Computed values

According to HSE06 ΔSCF on r2SCAN+rVV10 geometries, a Si atom (bonded to 3 Cl and Si, and to O of the surface) of intact adsorbed Si2Cl6 on β-Si3N4(0001) with 6.0 OH and 6.0 NH per nm² (coverage 0.67 per nm²) (remark: its lab check passed, but had no case like this; the surface is metastable, as it has a lower form; partly dissociated, with a bond stretched by over 18%; a bond of the surface opens) has a core-level Si 2p3/2 binding energy (from the vacuum level of the adsorbate-free surface, calibrated to one measured line) of 108.31 eV and a core-level Si 2p3/2 binding-energy shift (relative to the substrate's own line) of 1.17 eV.

At the r2SCAN+rVV10 level, an interstitial O defect in the near-interface region of an amorphous HfO$_2$/monolayer MoS$_2$ stack (0.1 Å into the monolayer MoS2 from interface 1, bonded to 1 S at charge 0, bonded to 1 H + 1 Hf at charge -2) (remark: one site in one model; a metastable level in HSE06; the defect moves or rebonds away from this site; the same calculation in HSE06 missed its lab check) shows a transition level above valence band of monolayer MoS2 (-1/-2) of 0.58 eV.

At the DD-r2SCAN level, Al on Zr's site next to Ta on Hf's site in HfZrO4 [Pc] (an ordered alloy, in its lowest form at each charge) (remark: not checked against measurements) shows a relaxation volume (charge -1, Fermi level at the valence band top) of -5.0 Å³ and a relaxation volume (charge -1, Fermi level at the conduction band bottom) of -7.2 Å³.

According to r2SCAN, an O atom (bonded to 3 In and 1 Ga; 3.98 Å from the defect) at an O vacancy holding one H (charge +1; as H on metal; the missing O was bonded to 1 In and 2 Zn; nearest metals Zn at 1.9 Å, In at 1.9 Å, Zn at 1.9 Å, Ga at 3.5 Å and Ga at 3.7 Å) in non-crystalline In–Ga–Zn oxide with [In]:[Ga]:[Zn] = 1:2:1 (remark: not checked against measurements; a learned potential made the glass; includes a lasting rearrangement of the glass; without the cell's charged background, about 0.2 eV higher per unit of positive charge; with the core hole its sign may differ) has an initial-state O 1s binding-energy shift (relative to its element's mean in the defect-free film) of 0.39 eV and an initial-state O 1s binding-energy shift (relative to the same atom without the defect) of 0.16 eV.

According to transition-state theory on HSE06-D3(BJ)//r2SCAN+rVV10, the etch step *PH + HCl(g) → Cl (on 1 In) + *PH-H (HCl splitting its H-Cl bond; once the site has reacted with 1 HCl) on clean (110) facet of InP (computational cell spanning 1.47 nm² in the surface plane) (remark: not checked against measurements; a barrierless path may exist) has a log10 of the rate of crossing the barrier in s⁻¹ (from the gas at 1 Torr, per free site, 250 °C) of 2.8, a log10 of the rate of crossing the barrier in s⁻¹ (from the gas at 1 Torr, per free site, 600 °C) of 3.0, a log10 of the rate constant of crossing the barrier in s⁻¹ (from the adsorbed state, 25 °C) of -1.8, a log10 of the rate constant of crossing the barrier in s⁻¹ (from the adsorbed state, 250 °C) of 4.6 and a log10 of the rate constant of crossing the barrier in s⁻¹ (from the adsorbed state, 600 °C) of 8.1.

According to PBEsol on HSE06 geometries, a defect pair of carbon replacing nitrogen and yttrium replacing aluminum (C$_{N}$–Y$_{Al}$) in wurtzite aluminium nitride [P6$_3$mc] (charge 0, spin 1/2, about C3v symmetry, nucleus: Al with 4 N at 1.88 to 1.89 Å, 4.19 Å from the atom with the most spin, mean of 6 alike) has a quadrupole coupling eQVzz/h of ²⁷Al of 1.13 MHz and a net spin on the atom (in its Voronoi cell) of 0.003 electrons.

At the r2SCAN level, a free-standing 0.2 nm thick (11-20) film of Ni2Al3 [P-3m1] (1 atomic layer, 300 K, current along [0001]) (remark: not checked against measurements) shows a ballistic conductance per width of 3.48 G₀/nm, a ballistic conductance per cross-sectional area of 1.35 ×10¹⁵ S/m², a ratio to the bulk's ballistic conductance per area of 3.15 and a ratio to the bulk's conductivity (at the same constant relaxation time) of 2.43.

At the ωB97X-D3(BJ) level, the gas-phase oxidative addition Ru(Me-amd)2(CO) + CH3OH → RuH(Me-amd)2(CH3O)(CO) (Me-amd: N,N'-dimethylacetamidinate) (remark: the path may end in a higher isomer of the product) shows a reaction entropy at 298 K and 1 bar of -198.3 J/(mol K) and a zero-point contribution to the reaction enthalpy of 3.9 kJ/mol.

At the r2SCAN+rVV10 level, polar orthorhombic (Pca21) HfO$_2$ with Eu on 12.5% of the cation sites and compensating vacancies on 3.12% of the O sites (mechanically free, single SQS configuration Hf$_{28}$Eu$_4$O$_{62}$, uniform polarization flip, spacer layers turn polar and polar layers turn into spacers) (remark: 4f levels left out) shows a volume per cation site (at the transition state) of 34.21 Å³ and a theoretical band gap (at the transition state) of 4.29 eV.

At the r2SCAN level, a defect pair of boron replacing gallium and fluorine in an interstitial position (B$_{Ga}$–F$_{i}$) in wurtzite gallium mononitride (charge -1, C3v symmetry, local vibrational mode: the 4th highest of 7, mostly of atoms other than the defect's F and B) (remark: may lie within the host's longitudinal optical band) shows a share of the mode's kinetic energy (on a nearby N, the 3rd highest in share of 3 such) of 0.06 and a share of the mode's kinetic energy (on the defect's F) of 0.04.

At the ωB97M-V/SMD//B3LYP-D4 with no outer waters level, the aqueous equilibrium [Mn(H2O)6]³⁺ + H3SiO4⁻ ⇌ [Mn(H3SiO4)(H2O)5]²⁺ + H2O (ligand, in any protonation state: silicate) (remark: this method missed its lab check; the method's mean absolute error on like measurements is 9.3 log units) shows a log10 of the binding constant at 25 °C of 26.6 and a standard Gibbs energy of reaction at 25 °C of -151.6 kJ/mol.

At the harmonic transition-state theory on optB88-vdW//rev-vdW-DF2 level, the reaction Si3H8* + F* → SiH3SiH2SiH2* + HF* on Si-terminated IrSi(011) (axes b < a < c) precovered with 5.1 F per nm² (1.57 nm² cell) (remark: the same calculation in rev-vdW-DF2 missed its lab check on clean surfaces' barriers; the barrier may be too high, as the path starts above the reactants' lowest state; the layer rearranges into a higher form than its reference, and a lower one may exist; only an estimate, as no saddle converged; further bonds break past the saddle) shows a log10 of the backward rate constant in s⁻¹ (300 °C, per site at unit coverages) of -7.0.

According to r2SCAN+rVV10 on rev-vdW-DF2 geometries, an ordered monolayer of the phosphonic acid C10H6F17O3P (R-PO(OH)2 → RPO3H* + H*, R = 1H,1H,2H,2H-perfluorodecyl, H* on a surface anion) on pristine (10$\bar{1}$0) surface of wurtzite ZnO (molecular coverage 1.99 nm⁻², 1 per periodic cell) (remark: not checked against measurements) has a reaction energy per molecule (from the uncoated surface and the gas, negative if favourable) of -4.26 eV.

At the PBEsol on HSE06 geometries level, technetium replacing silicon (Tc$_{Si}$) in quartz (silicon(IV) oxide) [P3$_2$21] (charge +1, spin 1, about C2 symmetry, nucleus: Si with 4 O at 1.59 to 1.67 Å, 3.21 Å from the atom with the most spin, mean of 2 alike) shows a net spin on the atom (in its Voronoi cell) of 0.010 electrons.

At the r2SCAN+rVV10 + harmonic transition-state theory on rescaled r2SCAN geometries and vibrations level, P migration by the interstitial mechanism in CoSi2 [Fm-3m] (at rest P takes a site of Co and pushes that atom out) (remark: not checked against measurements; most of the impurity would be trapped at vacancies, so a measured diffusivity would be lower; reaching this path from the most stable site may cost more) shows a log10 of the diffusivity in m²/s (100 °C) of -45.0, a log10 of the diffusivity in m²/s (400 °C) of -27.8, a log10 of the diffusivity in m²/s (800 °C) of -19.9, an activation energy of diffusion (Arrhenius slope at 400 °C) of 2.85 eV and a log10 of the diffusion prefactor D0 in m²/s (400 °C) of -6.5.

At the HISS level, carbon substituting for silicon with added hydrogen close to the interface between HfO$_2$ and Si(001) (top interface HfO$_2$/Si(001), no. 1, 3.2 Å on the Si side) (remark: one site in one model; not checked against measurements) shows a binding energy (positive if bound) relative to a free H atom (charge 0 before and after) of 2.02 eV and a binding energy (positive if bound) relative to a free H atom (Fermi level at the CBM of Si) of 2.46 eV.